Calculated properties

r2SCAN+D3(BJ) run on Zr3Te2 (I4/mmm), +3% biaxial strain in the (001) plane finished: strain normal to the (001) plane = -2.036 %
r2SCAN+D3(BJ)-ATM run on BaSrPdAg3Ga4 (I212121), +1.5% uniaxial strain along [001] finished: density of states within about 0.4 eV of the Fermi level = 0.509 states/eV per atom
HSE06 run on NaScAs2O7 (C2) finished: calculated band gap = 5.81 eV
r2SCAN run on FeIr3 (P63/mmc), on the lattice of MoIr3 finished: spin polarisation near the Fermi level = 47.95 %, largest spin moment on one atom = 3.236 μB
rSCAN run on MgC2 (P42/mnm) finished: calculated smallest direct gap = 3.260 eV
PET-OMAD-S+D3(BJ) (machine-learned potential) run on Ga4B3As7 (R3m), -2% biaxial strain in the (0001) plane finished: volume = 17.6 Å³ per atom
r2SCAN+rVV10 run on AuGaSTe (P3m1) finished: density of states within about 0.2 eV of the Fermi level = 0.346 states/eV per atom
optB86b-vdW run on C10H12Cl2AgN4O2 (P-1), at 6 GPa (remark: doubtful: the average over energy may be far from the value at the Fermi level itself, and can even change the other way) finished: density of states within about 0.4 eV of the Fermi level = 0.086 states/eV per atom